Calculated properties

formula  system  functional  remark  result
P_Si + H near the Al2O3/Si(001) interface  3.2 Å into the Si from interface 1, the upper (001) face of Si against Al2O3  r²SCAN  one site in one model; one charge is only metastable; the passivant doesn't stay bonded at the defect; the same calculation in HSE06 missed its lab check  transition level above valence band of Si (+2/+1) -0.10 eV; transition level above valence band of Si (+2/0) -0.12 eV; transition level above valence band of Si (+1/0) -0.13 eV
interstitial O near the interfaces of HfO2 on an interfacial SiO2 layer on Si(110)  1.6 Å into the amorphous HfO2 from interface 3, the second interface of SiO2 with HfO2, bonded to 2 Hf + 1 O at charge 0, bonded to 3 Hf at charge -2  HISS  one site in one model; a metastable level in HSE06; its depth differs with its charge; the same calculation in HSE06 missed its lab check  transition level above valence band of Si (0/-1) 0.12 eV
interstitial H near the interface of Hf0.5Zr0.5O2/SiO2 on Si(001)  2.3 Å into the amorphous Hf0.5Zr0.5O2 from interface 2, the first interface of SiO2 with Hf0.5Zr0.5O2, bonded to 1 O at charge +1, bonded to 2 Hf at charge -1  HSE  one site in one model; includes a wider rearrangement of the stack; not converged with the cell's size; this method missed its lab check  transition level above valence band of Si (+1/-1) 0.98 eV; transition level below conduction band of Si (+1/-1) 0.15 eV; transition level above valence band of amorphous SiO2 (+1/-1) 4.45 eV; transition level below conduction band of amorphous SiO2 (+1/-1) 3.02 eV; transition level above valence band of amorphous Hf0.5Zr0.5O2 (+1/-1) 4.12 eV; transition level below conduction band of amorphous Hf0.5Zr0.5O2 (+1/-1) 1.19 eV
Au_Si + H near the Si4O5N2/Si(001) interface  3.4 Å into the Si from interface 1  r²SCAN  one site in one model; one charge is only metastable; not checked against measurements  transition level above valence band of Si (+1/0) -0.09 eV; transition level above valence band of Si (-1/-2) 0.99 eV
silicon vacancy close to the Si(111)/SiO2 interface  0.9 Å into the Si from interface 1, at a site bonded to 1 O + 3 Si  HISS  one site in one model; one charge is only metastable; includes a wider rearrangement of the stack; the carrier is trapped on other atoms nearby; its rebonding leaves an atom further out short of a bond; the same calculation in HSE06 missed its lab check  transition level above valence band of Si (-1/-2) 2.02 eV
complex of one nitrogen vacancy and 2 fluorine atoms near the interface of Si2N2O on Si(001)  0.2 Å into the Si from interface 1  HISS  one site in one model; the same calculation in HSE06 missed its lab check  transition level above valence band of Si (+3/+2) 0.02 eV; transition level above valence band of Si (+2/+1) 0.45 eV
silicon vacancy close to the Si(001)/Si3N4 interface  5.4 Å into the Si from interface 1, at a site bonded to 4 Si  HISS  one site in one model; the same calculation in HSE06 missed its lab check  transition level above valence band of Si (+2/+1) 0.02 eV; transition level above valence band of Si (+1/0) 0.12 eV; transition level above valence band of Si (0/-1) 1.17 eV
Si vacancy near the interface of a ZrO2/SiO2 stack on Si(001)  1.7 Å into the Si from interface 1, the upper (001) face of Si against SiO2, at a site bonded to 4 Si  TASK  one site in one model; one charge is only metastable; a nearby site is lower; a lower state of another sort isn't counted; includes a wider rearrangement of the stack; not converged with the cell's size; the same calculation in HSE06 missed its lab check  transition level above valence band of Si (-1/-2) 1.10 eV